| Formula | Symmetry | System | Functional | Remark | Result |
|---|---|---|---|---|---|
| monoclinic Hf<sub>4</sub>PtCd(100) | No. 12 | 5.8 Å thick layer | PET-MAD-S 1.6 (machine-learned potential) | - | γ<sub>surf</sub> 2.83 J m⁻² |
| tetragonal MgCd<sub>4</sub>Se<sub>5</sub> | No. 119 | - | MACE-MPA-0 (machine-learned potential) | - | minimum optical phonon frequency ω<sub>min</sub> at the Γ point (imaginary modes negative) 34.68 cm⁻¹ |
| Fe4CoNi3 | Cmmm | Pt substituting for Ni (site 3 of 3), 16.7% Pt | LDA | - | average DOS within approximately ±0.4 eV of the Fermi level 1.266 states/eV per atom; spin polarization around the Fermi energy 1.33 %; cell spin magnetic moment 24.81 μB; highest spin magnetic moment among all atomic sites 2.369 μB |
| tetragonal AgNiAl | No. 107 | point defect Co<sub>Ni</sub>, site fraction 1/9 | PBEsol | - | average DOS within approximately ±0.4 eV of the Fermi level 0.440 states/eV per atom; spin polarization around the Fermi energy -4.41 %; cell spin magnetic moment 0.546 μB; highest spin magnetic moment among all atomic sites 0.499 μB |
| Cs2Se | Pnma | neutral Se interstitial, 24-atom cell | HSE06 | - | theoretical largest E<sub>g</sub> near the Fermi energy 2.982 eV; theoretical E<sub>LUMO</sub> − E<sub>HOMO</sub> 2.982 eV |
| monoclinic Y<sub>2</sub>Sc<sub>2</sub>AlInN<sub>6</sub> | No. 10 | - | revTPSS | doubtful: it includes the strain energy of another functional's geometry | ΔE<sub>f</sub> -1.29 eV atom⁻¹ |
| trigonal Ga<sub>2</sub>Al<sub>2</sub>N<sub>3</sub>As | No. 156 | point defect Zn<sub>Ga</sub> (4-fold site), site fraction 1/8 | PBE | - | a 3.336 angstrom; cell parameter along the c axis 11.36 angstrom; doped-site bond distance d<sub>avg</sub>, averaged over the 4 nearest neighbours 2.081 angstrom; relative change in volume per atom -0.802 % |
| rhombohedral GaAlSb<sub>2</sub> | No. 160 | neutral point defect V<sub>Sb</sub> (next to 1 Al and 3 Ga), 28-atom cell, chemical potentials of the pure elements | PBE+D3(BJ) | doubtful: it includes the strain energy of another functional's geometry | formation enthalpy 2.85 eV |
| monoclinic Sc<sub>4</sub>YN<sub>5</sub> | No. 12 | neutral point defect V<sub>Sc</sub> (site 2 of 2), supercell of 50 atoms | HSE03 | doubtful: the moment doesn't fit the electron count, so bands are partly filled on this k-mesh | theoretical largest E<sub>g</sub> near the Fermi energy 0.840 eV; theoretical E<sub>LUMO</sub> − E<sub>HOMO</sub> 0.000 eV; cell spin magnetic moment 2.165 μB; highest spin magnetic moment among all atomic sites 0.579 μB |
| hexagonal ThNiIn(10-10) | No. 189 | 12.5 Å thick layer | MACE-MPA-0 (machine-learned potential) | - | γ<sub>surf</sub> 1.20 J m⁻² |
| cubic Cu<sub>3</sub>TaSe<sub>4</sub> | No. 215 | - | PBEsol | - | ΔE<sub>f</sub> -0.48 eV atom⁻¹ |
| hexagonal InGaSe<sub>2</sub> | No. 186 | freestanding sheet, number of layers: 2 | HSEsol | - | theoretical band gap 1.77 eV |
| cubic Mg<sub>3</sub>P<sub>2</sub> | No. 206 | point defect As<sub>P</sub> (site 1 of 2), site fraction 1/16 | LDA | doubtful | substitution energy E<sub>sub</sub> 0.15 eV |
| Mg2CdZnO4 | Amm2 | (010) surface, 4.0 Å film | PBE | - | vacuum work function 4.78 eV |
| orthorhombic Pb<sub>3</sub>HgSeTe<sub>3</sub> | No. 38 | - | PBEsol | - | K<sub>0</sub> 31 GPa |
| Hf3SnO8 | I-42m | - | PBE | - | V/N 11.5 A^3/atom |
| Ba2PbAs2O8 | P1 | - | PBEsol | - | ΔE<sub>mix</sub> vs. C2 Pb<sub>3</sub>As<sub>2</sub>O<sub>8</sub> and C2 Ba<sub>3</sub>As<sub>2</sub>O<sub>8</sub> 2.572 meV per atom |
| cubic Pb<sub>4</sub>Te<sub>3</sub>S | No. 221 | - | PET-OMAD-S (machine-learned potential) | doubtful: the cell and its end members may not have kept one structure | ΔE<sub>mix</sub> vs. Fm-3m PbS and Fm-3m PbTe 53.38 meV per atom |
| rhombohedral GeTe(11-20) | - | 16.9 Å thick layer | r2SCAN | doubtful: it includes the strain energy of another functional's geometry | γ<sub>surf</sub> 0.30 J m⁻² |
| ScInN2 | Cmmm | - | PBE | - | theoretical E<sub>g</sub> (direct) 1.264 eV |
| trigonal Hf<sub>3</sub>CN<sub>2</sub> | No. 164 | neutral point defect C<sub>N</sub>, biaxial ε<sub>∥</sub> = +0.8% in (0001) ({111} in cubic indices), 24 atoms/cell, μ<sub>i</sub> from the pure elements | PET-OMAD-S (machine-learned potential) | - | formation enthalpy 1.56 eV |
| trigonal ZnHgSSe(11-20) | No. 156 | 6.2 Å thick layer | PBE+D3(BJ) | - | ionization potential (IP) 5.90 eV |
| trigonal GaAlP<sub>2</sub> | No. 156 | point defect Cd<sub>Ga</sub> (site 2 of 3), site fraction 1/9 | PBEsol | - | a 3.851 angstrom; cell parameter along the c axis 19.14 angstrom; doped-site bond distance d<sub>avg</sub>, averaged over the 4 nearest neighbours 2.506 angstrom; relative change in volume per atom 1.043 % |
| trigonal InGa<sub>2</sub>As<sub>2</sub>Sb(11-20) | No. 156 | 8.5 Å thick layer | PBEsol | doubtful: the k-points may have missed a band edge, or a crossing of bands | theoretical band gap 0.95 eV |